formula  space group  theory  average volume per atom [Å^3/atom]
hexagonal intermetallic HfZr2  P6/mmm, hexagonal  rev-vdW-DF2  22